Simulation summary

MS-B86bl gives Ta4Mo3 (space group I4/mmm) (remark: doubtful: it includes the strain energy of another functional's geometry) a formation energy of -0.17 eV/atom.
rev-vdW-DF2 gives PbZnO2 (space group P4mm) a formation energy of -1.20 eV/atom.
DFT (r2SCAN) gives HfRuNi4 (space group F-43m) (remark: doubtful: it includes the strain energy of another functional's geometry) a formation energy of -0.28 eV/atom.
rSCAN gives Au3TaTe4 (space group P-42m) (remark: doubtful: it includes the strain energy of another functional's geometry) a formation energy of -0.10 eV/atom.
DFT (PBEsol) predicts that LaVSe4 (space group I41/a) has a formation energy of -0.99 eV/atom.
RPA@r2SCAN predicts that Li2AlH5 (space group P4/mmm) has a formation energy of -0.14 eV/atom.
hybrid DFT (HSE06) predicts that Sc3HfAg4 (space group I4/mmm) (I4/mmm order with 50% unlike pairs) (remark: doubtful: it includes the strain energy of another functional's geometry) has a formation energy of -0.17 eV/atom.
MACE-MPA-0 (machine-learned potential) gives Y3Co2Si3 (space group C2/m) a formation energy of -0.61 eV/atom.
DFT (r2SCAN) gives TiCu6Al5 (space group Cmmm) a formation energy of -0.21 eV/atom.
MS1 predicts that Ni7Ge (space group Pmm2) (remark: doubtful: it includes the strain energy of another functional's geometry) has a formation energy of -0.10 eV/atom.
DFT (LDA) gives KGaOSe (space group Pmm2) a formation energy of -1.31 eV/atom.
PBEsol+D3(BJ) predicts that Ag4Sn (space group C2/m) (remark: doubtful: it includes the strain energy of another functional's geometry) has a formation energy of -0.03 eV/atom.